ZrTiFe (space group Imma) was studied in r²SCAN, where its quadrupole coupling size (Ti) equals 11.6 MHz, its highest NQR line (Ti) equals 2.36 MHz, its field gradient Vzz (Fe) equals -1.63 ×10²¹ V/m² and its field gradient's asymmetry (Fe) equals 0.08.
orthorhombic Ti₂RhPt₅ intermetallic (space group Pbam) was studied in r²SCAN, where its mean Bader charge (Ti) equals 1.68 e, its mean Bader charge (Rh) equals -0.28 e and its mean Bader charge (Pt) equals -0.62 e.
Within r2SCAN+U, orthorhombic Li₅CrBr₄Cl₄ (space group Cmmm) is found to have a volume of 20.8 Å³/atom.
monoclinic RbThSe₂Cl (space group P2₁/m) was studied in r2SCAN+rVV10, where its mean Bader basin volume (Rb) equals 28.4 Å³, its mean Bader basin volume (Th) equals 22.0 Å³, its mean Bader basin volume (Se) equals 40.5 Å³ and its mean Bader basin volume (Cl) equals 37.1 Å³.
Within r²SCAN, trigonal Mg₃Zn₈Sn intermetallic (space group P3m1) is found to have a colour CIELAB (L*) of 93, a colour CIELAB (a*) of 0.00, a colour CIELAB (b*) of -1 and a colour CIELAB (C*) of 1.
orthorhombic CsGaGeSe₃ (space group Cmcm) was studied in r2SCAN+rVV10, where its electron mass (along c) equals 0.076 m_e, its electron mass (along a) equals 0.34 m_e and its electron mass (along b) equals 8.8 m_e.
Within r²SCAN, CuTi4N2S (space group P-6m2) is found to have a volume of 12.2 Å³/atom.
monoclinic P₂Se₂O₉ (space group Cc) was studied in r²SCAN, where its distance to the next valence band equals 0.21 eV.